DFT results

[r2SCAN+U] MgFeSnO4 in Imma, No. 74: minimum magnesium–oxygen bond distance d_min = 2.00 Å, minimum tin–oxygen bond distance d_min = 2.04 Å, minimum iron–oxygen bond distance d_min = 2.13 Å
[r2SCAN+rVV10] CdSb4Se7 in P-3m1, No. 164: minimum antimony–selenium bond distance d_min = 2.78 Å, minimum cadmium–selenium bond distance d_min = 2.82 Å
[r²SCAN] CeNi2Ge2 in I4/mmm, No. 139: minimum nickel–germanium bond distance d_min = 2.36 Å, minimum cerium–nickel bond distance d_min = 3.19 Å
[r²SCAN] zinc aluminum sulfide in P-42m, No. 111: minimum aluminum–sulfur bond distance d_min = 2.27 Å, minimum zinc–sulfur bond distance d_min = 2.34 Å
[r2SCAN+rVV10] Ga2TaNb2S6 in R32, No. 155: minimum niobium–sulfur bond distance d_min = 2.48 Å, minimum tantalum–sulfur bond distance d_min = 2.48 Å, minimum gallium–sulfur bond distance d_min = 2.63 Å
[r²SCAN] HfTi4Ta3N8 in R-3m, No. 166: minimum titanium–nitrogen bond distance d_min = 2.13 Å, minimum tantalum–nitrogen bond distance d_min = 2.19 Å, minimum hafnium–nitrogen bond distance d_min = 2.21 Å
[r²SCAN] Mg2Rh5SiB2 in P4/mbm, No. 127: minimum rhodium–boron bond distance d_min = 2.16 Å, minimum rhodium–silicon bond distance d_min = 2.51 Å, minimum magnesium–boron bond distance d_min = 2.61 Å
[r²SCAN] Eu2ZnCoO2S2 in P3m1: minimum cobalt–oxygen bond distance d_min = 1.90 Å, minimum zinc–oxygen bond distance d_min = 1.90 Å, minimum europium–oxygen bond distance d_min = 2.30 Å, minimum cobalt–sulfur bond distance d_min = 2.34 Å, minimum zinc–sulfur bond distance d_min = 2.38 Å
[r²SCAN] La2Pd2Cu15 in R-3m, No. 166: dNN(Cu–Cu) = 2.45 Å, dNN(Pd–Pd) = 2.62 Å, minimum lanthanum–palladium bond distance d_min = 2.90 Å
[r2SCAN+U] Na2NiF5 in C2/c, No. 15: minimum nickel–fluorine bond distance d_min = 1.81 Å, minimum sodium–fluorine bond distance d_min = 2.21 Å
[r²SCAN] Ti3In5 in Pmmm, No. 47: dNN(In–In) = 2.94 Å, minimum titanium–indium bond distance d_min = 2.99 Å
[r2SCAN+rVV10] Cs2GeBr2Cl4 in I4/mmm, No. 139: minimum germanium–chlorine bond distance d_min = 2.32 Å, minimum germanium–bromine bond distance d_min = 2.48 Å, minimum cesium–chlorine bond distance d_min = 3.63 Å
[r2SCAN+rVV10] C6H14Cl2CuN6O4 in P21/c: minimum nitrogen–hydrogen bond distance d_min = 1.01 Å, minimum carbon–hydrogen bond distance d_min = 1.09 Å, minimum carbon–oxygen bond distance d_min = 1.23 Å, minimum carbon–nitrogen bond distance d_min = 1.33 Å, minimum copper–oxygen bond distance d_min = 1.94 Å, minimum hydrogen–chlorine bond distance d_min = 2.26 Å
[r²SCAN] Y2NiRh2Si3 in Amm2, No. 38: minimum nickel–silicon bond distance d_min = 2.26 Å, minimum rhodium–silicon bond distance d_min = 2.38 Å, minimum yttrium–silicon bond distance d_min = 2.96 Å, minimum yttrium–nickel bond distance d_min = 3.00 Å
[r²SCAN] CaPd2PtB in P4mm, No. 99: minimum platinum–boron bond distance d_min = 2.01 Å, minimum palladium–boron bond distance d_min = 2.19 Å, minimum calcium–platinum bond distance d_min = 2.90 Å
[r2SCAN+U+rVV10] Na3Tl3MnCl8 in R-3m, No. 166: minimum manganese–chlorine bond distance d_min = 2.57 Å, minimum sodium–chlorine bond distance d_min = 2.77 Å, minimum thallium–chlorine bond distance d_min = 3.16 Å
[r²SCAN] Ni9S8 in Fm-3m, No. 225: minimum nickel–sulfur bond distance d_min = 2.13 Å
[r²SCAN] InHfF5 in P21/c, No. 14: minimum hafnium–fluorine bond distance d_min = 2.02 Å, minimum indium–fluorine bond distance d_min = 2.57 Å
[r2SCAN+rVV10] Sc5Bi4Te in I4/m: minimum scandium–bismuth bond distance d_min = 2.97 Å, minimum scandium–tellurium bond distance d_min = 2.98 Å
[r2SCAN+U] Ra2LuMoO6 in Immm, No. 71: minimum molybdenum–oxygen bond distance d_min = 1.98 Å, minimum lutetium–oxygen bond distance d_min = 2.21 Å, minimum radium–oxygen bond distance d_min = 2.96 Å
[r2SCAN+rVV10] Y4PTe2Se in P2/m, No. 10: minimum yttrium–phosphorus bond distance d_min = 2.74 Å, minimum yttrium–selenium bond distance d_min = 2.87 Å, minimum yttrium–tellurium bond distance d_min = 3.07 Å
[r²SCAN] CrNi5As in P4/mmm: minimum nickel–arsenic bond distance d_min = 2.33 Å, minimum chromium–nickel bond distance d_min = 2.51 Å, dNN(Ni–Ni) = 2.51 Å
[r2SCAN+rVV10] KCuTcCl6 in P-31c, No. 163: minimum technetium–chlorine bond distance d_min = 2.37 Å, minimum copper–chlorine bond distance d_min = 2.48 Å, minimum potassium–chlorine bond distance d_min = 3.07 Å
[r²SCAN] Y2Pt6Si in R-3m: minimum platinum–silicon bond distance d_min = 2.39 Å, minimum yttrium–platinum bond distance d_min = 2.93 Å